Calculated properties

Q: What does GFN1-xTB (tight binding) give for GaIn5N5As (#8) (+2% biaxial strain in the (001) plane)?
A: The ΔE vs. the undeformed cell is 4.351 meV atom⁻¹ and the ⟨σ∥⟩ (tension positive) is 1.954 GPa.

Task: estimate the DFT-HSE06 result for Co3Al3Si (R-3m).
Answer: elastic constant C13 90.09 GPa, elastic constant C33 311.2 GPa, elastic constant C44 90.31 GPa, largest single-site spin moment (m_max) 0.663 μ_B, νH 0.258 and polycrystalline longitudinal sound velocity 7.418 km s⁻¹

Q: What does DFT-r2SCAN give for Nb2Mg (I4/mmm)?
A: The atomic volume is 19.1 Å3/atom.

Task: estimate the rVV10 result for WSTe (#10).
Answer: calculated energy band gap 0.00 eV

Task: estimate the HSE06+D3(BJ) result for C4H10Br2CuN10 (#2) (remark: doubtful).
Answer: effective mass of electrons 7.53 mₑ

Q: What does WC give for TiTa2VN4 (#156) (remark: doubtful: it includes the strain energy of another functional's geometry)?
A: The E_f is -1.55 eV/atom.

Q: What does DFT-PBEsol give for ordered Pt3In0.5Al0.5 (#123) (remark: without LO-TO splitting)?
A: The highest Γ-point phonon frequency is 252 1/cm.

Q: What does AK13 give for Ac2ZnO4 (#139) (-0.5% biaxial strain in the (001) plane)?
A: The effective mass of electrons is 0.61 mₑ.

Q: What does DFT-r2SCAN give for AuMo2 (#139) (at 5 GPa)?
A: The electronic DOS in a window of about ±0.2 eV centered on the Fermi energy is 0.658 states/eV per atom and the mean Fermi speed is 5.826 10⁵ m/s.

Task: estimate the v2-sregTM result for Ir4FeCa2Ge3 (#115).
Answer: net magnetization 0.32 μB/atom

Task: estimate the DFT-r2SCAN result for CuPdPSeS (#36) (on the lattice of PdCuAsSeS).
Answer: electronic DOS in a window of about ±0.2 eV centered on the Fermi energy 0.279 states/eV per atom

Q: What does PET-OMat-S (machine-learned potential) give for ZnTiSc2N (#123)?
A: The G_VRH is 83.94 GPa, the modulus of elasticity (Hill average) is 203.5 GPa, the elastic constant C11 is 238.8 GPa, the elastic constant C12 is 43.08 GPa, the elastic constant C13 is 61.45 GPa and the elastic constant C33 is 253.8 GPa.